Simulation summary

TASK on r2SCAN geometries predicts that antimony-doped SiGe (F-43m) with a dopant concentration of 7.3×10²⁰ atoms/cm³ (3.12% of the germanium replaced) (atomically ordered alloy, neutral dopants on a regular lattice, r2SCAN cell of the dopant-free crystal, SOC off) (remark: the same calculation in HSE06 missed its lab check) has a Fermi level relative to the valence band maximum of 1.304 eV, an optical m* for n-type carriers of 0.351 m_e and an ωp (unscreened) of 1.70 eV.